crystal, symmetry, system, functional, remark, result
TiAgF6, P-1, -, DFT (PBEsol), doubtful: the gap is so narrow that the bands may be inverted, electron effective mass 1.51 m_e
InC4Se2F2, P-1, -, rev-vdW-DF2, -, formation energy -0.23 eV/atom
TiCrIr6, P4/mmm, -, DFT (r2SCAN), -, density of states within about 0.2 eV of the Fermi level 0.708 states/eV per atom; spin polarisation near the Fermi level 31.88 %; largest spin moment on one atom 2.207 μB
Ru4Co5Ni, P-6m2, -, MACE-MPA-0 (machine-learned potential), -, bulk modulus 218 GPa
Mn2CoPb, F-43m, -, SOGGA, -, lowest optical phonon at the zone centre (negative if imaginary) 159.1 cm⁻¹
Ta4VPd, Amm2, +2% uniaxial strain along [100], DFT (r2SCAN), -, theoretical band gap 0.00 eV
cobalt pyrovanadate, C2/c, -, EV93, -, largest spin moment on one atom 2.542 μB
Ga3PAs2, C2/m, C2/m order with 50% unlike pairs, DFT (PBEsol), -, formation energy -0.06 eV/atom
Pd4In3Sn3, P2/c, -, DFT (r2SCAN), -, formation energy -0.42 eV/atom
Sr10N4SeS3, P1, -, DFT (r2SCAN), -, volume 25.5 Å³/atom
V2MoO8, C2/m, -, DFT (r2SCAN), -, lattice constant a 19.23 Å; lattice constant b 3.714 Å; lattice constant c 3.850 Å; density 3.936 g/cm³; mean distance to the nearest neighbour 1.768 Å; β of the conventional cell 90.23 °
LiHg2TlTe4, P1, -, PET-OMAD-S (machine-learned potential), -, volume 33.9 Å³/atom
LiNbIrAl, P-42m, -, SCAN, doubtful: it includes the strain energy of another functional's geometry, energy relative to the F-43m order 142.6 meV/atom
ordered GaTe0.5S0.5, P-6m2, "ordering with P3m1 symmetry, 0% of pairs unlike", DFT-LDA, -, energy relative to the P-3m1 order with 0% unlike pairs -0.167 meV/atom
Ti3MoSi2, Fmm2, -, DFT (r2SCAN), -, volume 15.1 Å³/atom
C9Cl5N, P-1, -, rVV10, without LO-TO splitting, highest zone-center phonon 2204 cm-1